First-principles data

We ran r²SCAN-D4//PBE0-D3(BJ) on the gas-phase reaction SiH3OCH(CH3)2 → SiHOCH(CH3)2 + H2 (remark: not checked against measurements) and found that its ΔH_298K of reaction is 189.3 kJ mol⁻¹.
When gaseous HfEt⁺ (rearranged, cation of: ethylhafnium) is calculated with ωB97M-V//ωB97X-D3(BJ) (remark: spin-contaminated), the ground-state 2S + 1 value is 1.
When anatase TiO2 with 1 Sr for Ti and 2 interstitial H in 16 formula units (lowest arrangement found, stress-free, space group C2, the ideal anatase cell's axes a ≤ b) is calculated with PBEsol on r²SCAN+rVV10 geometries (remark: not checked against measurements), the avg. Ti Born effective charge (BEC, aa component) is 6.23 e, the site-averaged b-axis Born effective charge of titanium is 6.23 e, the mean Z*cc(Ti) is 5.52 e, the avg. Sr Born effective charge (BEC, aa component) is 2.57 e, the site-averaged b-axis Born effective charge of strontium is 2.57 e and the mean Z*cc(Sr) is 2.77 e.
We ran DFT (r2SCAN) on an O vacancy with added N near the interface of monoclinic HfO2(001) on amorphous SiO2 (m-HfO2 side of interface 1, defect-interface separation 0.2 Å) (remark: one site in one model; a metastable level in HSE06; includes a wider rearrangement of the stack; the same calculation in HSE06 missed its lab check) and found that its ε(+1/0) − E_VBM (monoclinic HfO2) is 2.02 eV.
We ran r²SCAN with HSE06 band edges on the Na interstitial in monoclinic InAl7N8 (Cm, #8) (ordered structure, atoms exchanged with the bulk elements) (remark: a lower state may be missing; not checked against measurements) and found that its formation energy with the Fermi level at midgap is 3.35 eV and its favored charge state for the Fermi level at the gap center is 1 e.
When dissociation of adsorbed C2H2 into 2 adsorbed CH on Rh(111) at a B precoverage of 23.8 nm⁻² (simulation cell of 1.01 nm² in the surface plane) is calculated with rev-vdW-DF2 (remark: this method missed its lab check on clean surfaces' barriers; the surface itself rearranges; the layer rearranges into a lower form than its reference; the layer has a lower arrangement that the search missed; counts from the reactant's rearranged layer; the top may be too high, as its layer is in a higher form than the reactant's), the Ea from the adsorbed reactant is 1.04 eV and the reverse activation barrier from the separately adsorbed products is 1.30 eV.
When three-coordinated Si bonded to one Ge, one O and one Si near the interface of HfO2/SiO2 on Si0.75Ge0.25(001) biaxially strained to Si (0.6 Å into the Si0.75Ge0.25 from interface 1, the upper (001) face of Si0.75Ge0.25 against SiO2, total charge -1, reaction: Si-H → H in one of that atom's back bonds) is calculated with hybrid DFT (HSE06) (remark: one path at one site in one model; the end is hardly a minimum; a carrier stays in the bands, so the reacting atoms have another charge; this method missed its lab check), the reverse activation energy is 0.03 eV and the reaction energy ΔEr (EFS − EIS) is 2.19 eV.
We ran PBE0-D3(BJ)//ωB97X-D3(BJ) on electron-attachment-induced CO loss from gas-phase FeBr2(CO)2 giving FeBr2(CO)⁻ (remark: not checked against measurements) and found that its 0 K thermochemical limit for the reaction is -1.97 eV.
When an In atom (neighbours O at 2.08, 2.17, 2.18, 2.23, 2.26 and 2.31 Å; nearest metal Zn at 2.85 Å; 4.32 Å from the defect) at an O vacancy (charge +1; the missing O was bonded to 2 In and 2 Zn; nearest metals Zn at 2.0 Å, In at 2.3 Å, Zn at 2.5 Å, In at 2.9 Å and Zn at 3.3 Å) in amorphous In-Zn oxide (In:Zn = 1:5) is calculated with LAK on r²SCAN geometries (remark: not checked against measurements; a learned potential made the glass; it may ionize in a larger cell; the isotropic part lacks core polarization; this form is never the stable one in HSE06), the Fermi contact term for ¹¹⁵In is 166 MHz, the ¹¹⁵In hyperfine interaction along the principal axis of weakest coupling is 165 MHz, the intermediate-magnitude principal value of the ¹¹⁵In hyperfine tensor is 165 MHz and the principal value of A(¹¹⁵In) with the largest magnitude is 170 MHz.
When an O atom (bonded to 1 In, 1 Ga and 2 Zn; 2.55 Å from the defect) at interstitial H (charge -1; as H on metal; nearest metals Zn at 1.7 Å, Zn at 1.9 Å, Zn at 2.1 Å, Ga at 2.7 Å and Zn at 2.7 Å) in low-density a-InGaZnO4 model with ρ = 5.53 g·cm⁻³ is calculated with DFT (r2SCAN) (remark: such values missed their lab check; a learned potential made the glass; usually not the lowest form at this charge), the ¹⁷O C_Q is -3.92 MHz and the EFG asymmetry parameter η is 0.20.
We ran LAK on r²SCAN geometries on an O atom (neighbours Ga at 1.85 Å (which has 3 O), Ga at 1.85 Å (4 O), Zn at 1.99 Å (4 O); 3.13 Å from the defect) at an O vacancy (charge +1; the missing O was bonded to 1 Ga and 2 Zn; nearest metals Ga at 1.8 Å, Zn at 2.0 Å, Zn at 2.3 Å, Zn at 3.1 Å and Zn at 3.1 Å) in a-InGaZnO (In:Ga:Zn = 1:1:4) (remark: not checked against measurements; a learned potential made the glass; this form is never the stable one in HSE06) and found that its ¹⁷O a_iso is -45.2 MHz, its smallest-magnitude ¹⁷O A-tensor principal component is -34.8 MHz, its principal ¹⁷O HFCC (middle in magnitude) is -35.2 MHz and its largest-magnitude ¹⁷O A-tensor principal component is -65.6 MHz.
When the aqueous-phase hydrolysis of the Si-O linkage by water in the Si(OH)3-OSiH3 cluster representing SiO2 (neat H₂O, associative path, 6 added explicit H₂O) is calculated with ωB97M-V/SMD//B3LYP-D4 (remark: this method missed its lab check), the Gibbs energy of activation at 25 °C taken as the largest increase from the reactants or any preceding minimum is 78.0 kJ mol⁻¹ and the decadic logarithm of the Eyring–Polanyi rate per bond in s⁻¹ at 25 °C in neat water is -0.9.
When aqueous [Ga(C3H10N2)(H2O)4]³⁺ (octahedral, singlet, ligand bound by 2 amine N; ligand, in any protonation state: 1,3-diaminopropane) is calculated with B3LYP-D4/C-PCM with no outer waters, the r(O–H) for the most positive H is 0.974 Å, the ZPE correction is 648.9 kJ mol⁻¹ and the number of atoms coordinated to Ga is 6.
We ran ωB97X-D3(BJ) on the gas-phase insertion NbF5 + SiF2 → Nb(SiF3)F4 and found that its Hirshfeld charge on Nb in the product is 0.99 e and its Hirshfeld charge on Si in the product is 0.43 e.
We ran harmonic transition-state theory on rev-vdW-DF2 on dissociation of adsorbed C2H5 into C2H4* and H* on Si-terminated NbSi2(10-12) (remark: this method missed its lab check on barriers; the barrier may be too low, as DFT didn't follow the whole path) and found that its base-10 logarithm of the forward reaction rate constant in s⁻¹ at 200 °C is -1.1, its base-10 logarithm of the forward reaction rate constant in s⁻¹ at 300 °C is 1.3, its base-10 logarithm of the forward reaction rate constant in s⁻¹ at 400 °C is 3.0 and its base-10 logarithm of the per-site reverse rate constant in s⁻¹ at 300 °C and unit coverages is 3.1.
When the gas-phase reaction AlH2(Me-amd) → AlH2(CH3) + CH3NCNCH3 (Me-amd: N,N'-dimethylacetamidinate) is calculated with ωB97M(2)//PBE0-D3(BJ) (remark: the same calculation in ωB97M-V missed its lab check on main-group barriers; the saddle lies below the separated products; a bond opens before this saddle, over an unknown barrier), the ΔH‡_298 (single step) is 256.3 kJ mol⁻¹.
When the H interstitial in alpha-quartz silicon(IV) oxide (total spin moment of 0 μB in the +1 charge state and 1 μB in the 0 charge state) is calculated with DD-r²SCAN (remark: one charge is never the lowest (negative U); one vibration describes it poorly; such values missed their lab check), the mean number of phonons emitted (Huang–Rhys factor) on relaxing in charge state +1 from the charge 0 geometry is 63, the ħΩ (charge +1, +1/0 configuration coordinate) is 91 meV and the ħΩ (charge 0, +1/0 configuration coordinate) is 35 meV.
When hexagonal Hf5Si3 (P6_3/mcm, #193) is calculated with rev-vdW-DF2, the volume per atom is 18.3 Å^3/atom.
We ran DFT-LDA on Sn-doped BaTiO3 perovskite (3 Sn replacing Ti per 8 f.u.) (Cm structure, one quasi-random supercell, no external stress, pseudo-cubic axes a, b, c from shortest to longest) (remark: not checked against measurements) and found that its lattice parameter a is 3.988 Å, its b-axis lattice constant is 4.011 Å, its c lattice parameter is 4.011 Å, its cell volume per formula unit is 64.18 Å³, its average bond angle at the anions bridging octahedra is 175.7 degrees and its greatest deviation of any interaxial angle from 90° is 0.1 degrees.
We ran rev-vdW-DF2//r²SCAN+rVV10 on the reaction N-SiH3* + NH3 → N-SiH2(NH2)* + H2 (co-reactant's ligand exchange; following N-H* + SiH3(NiPr2) → N-SiH3* + HNiPr2; the grafted Si is bonded to one NH of the surface) on β-Si3N4 (0001) surface with NH2 and NH densities of 6.0 and 6.0 nm⁻², respectively (1.50 nm² slab cell) (remark: not checked against measurements) and found that its ΔE_ads before reaction (negative if bound) is -0.23 eV, its overall reaction energy, from separated reactants to separated products is -0.47 eV, its reaction energy from separated reactants to adsorbed products, before desorption is -0.54 eV and its ΔE_des of the gaseous product is 0.07 eV.
When the gas-phase dissociative electron attachment e⁻ + CF2=CFCH=CH2 → CF2CFCHCH⁻ + H (parent molecule: 1,1,2-trifluoro-1,3-butadiene) is calculated with CCSD(T)//ωB97X-D3(BJ) (remark: not checked against measurements), the 0 K thermochemical limit for the reaction is 3.36 eV.
We ran ωB97M-V//ωB97X-D3(BJ) on SiClI⁺ → I⁺ + SiCl in the gas phase (remark: not checked against measurements) and found that its D(0 K) is 4.12 eV.
When the gas-phase reaction MgCpCl → MgCp + Cl is calculated with a collision-limit estimate on ωB97M(2)//PBE0-D3(BJ) (remark: not checked against measurements), the upper-limit estimate of log10(k∞ / s⁻¹) at T = 200 °C is -34.3, the upper-limit estimate of log10(k∞ / s⁻¹) at T = 300 °C is -25.4 and the upper-limit estimate of log10(k∞ / s⁻¹) at T = 400 °C is -19.2.
When the aqueous cleavage of the Si-N bond of Si(NH2)2F-NHSiH3 (a cluster model of silicon nitride) by H3PO4 with H3O⁺ (3 further explicit waters, etchant at 1 mol/L, its parts already together, associative path) is calculated with ωB97M-V/SMD//B3LYP-D4 (remark: this method missed its lab check), the ΔEel(separated reactants → reactant complex) is -85.4 kJ mol⁻¹, the TS1 electronic energy relative to the free reactants (Si-O bond forms) is -82.9 kJ mol⁻¹, the ΔE_elec of the first intermediate (adduct) vs. separated reactants is -116.0 kJ mol⁻¹, the electronic energy ΔE of the second TS (transfer of 3 H) measured from the separated reactants is -106.1 kJ mol⁻¹, the ΔEel(separated reactants → adduct IM2) is -163.3 kJ mol⁻¹ and the ΔE‡_elec (separated reactants → TS3, Si–O bond formation) is -122.7 kJ mol⁻¹.